Simulation summary

Within r2SCAN + spin-orbit coupling, C5H15NO7P2 (space group P-1) is found to have a spin-splitting energy ΔE (VB) of 0.00 meV, an α (VB spin splitting) of 0.00 eV Å, a conduction-band spin splitting of 0.00 meV and a CB spin-splitting coefficient α of 0.00 eV Å.